Sc-Mg-Ir-Pd compound ScMgIrPd (P4mm, no. 99), 193Ir nuclear gamma resonance (NGR) spectrum by r²SCAN → Ir Mössbauer shift δ (w.r.t. Ir metal) 0.62 mm/s
Sc-Ni-Ir-Sn compound ScNiIrSn (F-43m, no. 216), 193Ir nuclear gamma resonance (NGR) spectrum by r²SCAN → Ir Mössbauer shift δ (w.r.t. Ir metal) 0.24 mm/s